crystal	system	theory	remark	result
gaseous AlCl2(OCH2CF3)	name: dichloro(2,2,2-trifluoroethoxo)aluminium	ωB97M-V without VV10//ωB97X-D3(BJ)	-	permanent electric dipole moment 3.28 D
gaseous TiCp2(NEtMe)2	-	PBE0-D3(BJ)	-	total dipole moment 0.24 D; HOMO eigenvalue -5.12 eV; calculated H-L gap 4.04 eV; ZPE correction to the electronic energy 1030.2 kJ mol⁻¹; S°(298 K) 594 J/(mol K); wavenumber of the strongest IR-active mode in the harmonic approximation 823 1/cm
gaseous CoCp(C4H6)	C4H6: butadiene	PBE0-D3(BJ)	-	total dipole moment 0.87 D; HOMO eigenvalue -5.74 eV; calculated H-L gap 5.30 eV; ZPE correction to the electronic energy 456.2 kJ mol⁻¹; S°(298 K) 386 J/(mol K); wavenumber of the strongest IR-active mode in the harmonic approximation 833 1/cm
Be–Pb pair (neutral atoms, isolated)	μ < 0 if Pb is δ−, lowest-energy electronic solution found	scalar-relativistic r2SCAN	-	dipole at 1.6 Å internuclear separation 0.02 D; dipole at 1.8 Å internuclear separation -0.42 D; dipole at 2 Å internuclear separation -0.65 D; dipole at 2.2 Å internuclear separation -0.71 D
Be–Co pair (neutral atoms, isolated)	μ < 0 if Co is δ−, lowest-energy electronic solution found	scalar-relativistic r2SCAN	-	dipole at 0.1 Å internuclear separation -0.87 D; dipole at 0.125 Å internuclear separation -0.96 D; dipole at 0.15 Å internuclear separation -1.00 D; dipole at 0.2 Å internuclear separation -1.08 D; dipole at 0.25 Å internuclear separation -1.27 D; dipole at 0.3 Å internuclear separation -1.55 D
gaseous LuF	name: lutetium monofluoride	ωB97M-V without VV10//ωB97X-D3(BJ)	-	permanent electric dipole moment 2.26 D
gaseous [Pb(OiPr)2]2	-	PBE0-D3(BJ)	-	total dipole moment 0.01 D; HOMO eigenvalue -6.68 eV; calculated H-L gap 5.56 eV; ZPE correction to the electronic energy 1024.8 kJ mol⁻¹; S°(298 K) 742 J/(mol K); wavenumber of the strongest IR-active mode in the harmonic approximation 1151 1/cm
gaseous MoO(OSi(OSiH3)3)Cl3	-	ωB97X-D3(BJ)	-	magnitude of the dipole moment 3.25 D
an isolated pair of neutral C and N atoms	lowest electronic state found, positive if the N end is positive	scalar-relativistic r2SCAN	-	dipole at 0.25 Å internuclear separation -0.75 D; dipole at 0.3 Å internuclear separation -1.07 D; dipole at 0.35 Å internuclear separation -1.38 D; dipole at 0.4 Å internuclear separation -1.56 D; dipole at 0.45 Å internuclear separation -0.17 D; dipole at 0.5 Å internuclear separation 0.88 D
gaseous SiF3(OEt)	name: ethoxytrifluorosilane	ωB97M-V without VV10//ωB97X-D3(BJ)	-	permanent electric dipole moment 2.68 D
Li–Cs pair (neutral atoms, isolated)	μ < 0 if Cs is δ−, lowest-energy electronic solution found	scalar-relativistic r2SCAN	-	dipole at 2.4 Å internuclear separation 4.10 D; dipole at 2.6 Å internuclear separation 4.26 D; dipole at 2.8 Å internuclear separation 4.34 D; dipole at 3 Å internuclear separation 4.51 D
gaseous WO(C2H5)Cl3	-	ωB97X-D3(BJ)	-	magnitude of the dipole moment 2.15 D
an isolated pair of neutral Fe and Ta atoms	lowest electronic state found, positive if the Ta end is positive	scalar-relativistic r2SCAN	-	dipole at 0.7 Å internuclear separation 2.62 D; dipole at 0.8 Å internuclear separation 0.63 D; dipole at 0.9 Å internuclear separation 0.69 D; dipole at 1 Å internuclear separation 0.70 D; dipole at 1.1 Å internuclear separation 0.68 D; dipole at 1.2 Å internuclear separation 0.65 D
gaseous Ir(hfac)(cod)	cod: 1,5-cyclooctadiene, hfac: hexafluoroacetylacetonato	PBE0-D3(BJ)	-	total dipole moment 2.40 D; HOMO eigenvalue -6.27 eV; calculated H-L gap 3.55 eV; ZPE correction to the electronic energy 661.4 kJ mol⁻¹; S°(298 K) 609 J/(mol K); wavenumber of the strongest IR-active mode in the harmonic approximation 1239 1/cm
an isolated pair of neutral Ar and Sc atoms	lowest electronic state found, positive if the Sc end is positive	scalar-relativistic r2SCAN	-	dipole at 0.2 Å internuclear separation -0.72 D; dipole at 0.25 Å internuclear separation -1.46 D; dipole at 0.3 Å internuclear separation -0.20 D; dipole at 0.35 Å internuclear separation -0.64 D; dipole at 0.4 Å internuclear separation -0.76 D; dipole at 0.45 Å internuclear separation 3.18 D
gaseous IrCp(CO)(OH2)	-	PBE0-D3(BJ)	-	total dipole moment 3.22 D; HOMO eigenvalue -4.81 eV; calculated H-L gap 3.50 eV; ZPE correction to the electronic energy 310.1 kJ mol⁻¹; S°(298 K) 412 J/(mol K); wavenumber of the strongest IR-active mode in the harmonic approximation 2023 1/cm
Fe–Y pair (neutral atoms, isolated)	μ < 0 if Y is δ−, lowest-energy electronic solution found	scalar-relativistic r2SCAN	-	dipole at 0.6 Å internuclear separation -0.16 D; dipole at 0.7 Å internuclear separation 0.22 D; dipole at 0.8 Å internuclear separation -0.03 D; dipole at 0.9 Å internuclear separation 1.14 D; dipole at 1 Å internuclear separation 2.09 D; dipole at 1.1 Å internuclear separation 2.71 D
gaseous SbMe2(iPr)	-	PBE0-D3(BJ)	-	total dipole moment 0.84 D; HOMO eigenvalue -6.28 eV; calculated H-L gap 6.08 eV; ZPE correction to the electronic energy 434.5 kJ mol⁻¹; S°(298 K) 417 J/(mol K); wavenumber of the strongest IR-active mode in the harmonic approximation 3022 1/cm
gaseous [Al(NMe2)3]2	name: tris(dimethylamido)aluminium dimer	ωB97M-V without VV10//ωB97X-D3(BJ)	-	permanent electric dipole moment 0.88 D
gaseous Hf(OSiI(OSiH3)2)I3	-	ωB97X-D3(BJ)	-	magnitude of the dipole moment 1.09 D
gaseous Ni(allyl)(hfac)	hfac: hexafluoroacetylacetonato	PBE0-D3(BJ)	-	total dipole moment 2.65 D; HOMO eigenvalue -7.26 eV; calculated H-L gap 4.75 eV; ZPE correction to the electronic energy 365.8 kJ mol⁻¹; S°(298 K) 538 J/(mol K); wavenumber of the strongest IR-active mode in the harmonic approximation 1197 1/cm
gaseous Fe(acac)3	acac: acetylacetonato	PBE0-D3(BJ)	a ground state's spin is unsure	total dipole moment 0.39 D; HOMO eigenvalue -6.39 eV; calculated H-L gap 3.95 eV; ZPE correction to the electronic energy 890.7 kJ mol⁻¹; S°(298 K) 743 J/(mol K); wavenumber of the strongest IR-active mode in the harmonic approximation 1649 1/cm
gaseous B(OMe)	name: methoxoboron	ωB97M-V without VV10//ωB97X-D3(BJ)	-	permanent electric dipole moment 3.97 D
Y–W pair (neutral atoms, isolated)	μ < 0 if W is δ−, lowest-energy electronic solution found	scalar-relativistic r2SCAN	-	dipole at 0.8 Å internuclear separation -0.08 D; dipole at 0.9 Å internuclear separation -0.50 D; dipole at 1 Å internuclear separation -0.31 D; dipole at 1.1 Å internuclear separation -0.25 D; dipole at 1.2 Å internuclear separation -0.27 D; dipole at 1.3 Å internuclear separation -0.31 D